Simulation summary

r2SCAN meta-GGA gives the (211) surface plane of Al₂Nb₄C (Fd-3m) a surface energy per unit area of 2.32 J/m².

HSE06 hybrid DFT gives ZrCu₂Se₃ (C2/m) a calculated direct band gap of 1.32 eV and a calculated band-gap energy (incl. SOC) of 1.00 eV.